Calculated properties

PtSe (P42/mmc), (101) surface
functional: r2SCAN+rVV10
ionization potential: 5.4 eV

Ba4 O10 Zr3 (I4/mmm, No. 139), (001) facet
functional: r2SCAN
ionization potential: 4.1 eV